Within HSE06 on r2SCAN geometries, an O atom (bonded to 2 In, 1 Ga and 1 Zn; to 2 In and 1 Zn without the defect; 3.41 Å from the defect) at interstitial H (charge +1; as a hydroxyl; nearest metals Ga at 2.3 Å, Zn at 2.6 Å, In at 2.8 Å, In at 2.9 Å and In at 3.0 Å) in InGaZnO₄ in the amorphous phase (remark: such values missed their lab check; a learned potential made the glass; includes a lasting rearrangement of the glass) is found to have a ¹⁷O QCC (C_Q) of 2.42 MHz.